| formula | case | functional | remark | mean size of the quadrupole coupling C_Q of ⁶⁷Zn (highest of 7 quenched samples) [MHz] | scatter (1σ) of the mean size of the quadrupole coupling C_Q of ⁶⁷Zn (over 7 quenched samples) [MHz] | mean size of the quadrupole coupling C_Q of ⁷¹Ga (mean over 7 quenched samples) [MHz] | mean size of the quadrupole coupling C_Q of ⁷¹Ga (lowest of 7 quenched samples) [MHz] | mean size of the quadrupole coupling C_Q of ⁷¹Ga (highest of 7 quenched samples) [MHz] | scatter (1σ) of the mean size of the quadrupole coupling C_Q of ⁷¹Ga (over 7 quenched samples) [MHz] |
|---|---|---|---|---|---|---|---|---|---|
| amorphous InGaZnO4 (cooled at 3 K/ps) | defect-free | HSE06 on r2SCAN geometries | such values missed their lab check; a learned potential made the glass | 24.7 | 1.2 | 16.5 | 15.2 | 18.2 | 1.0 |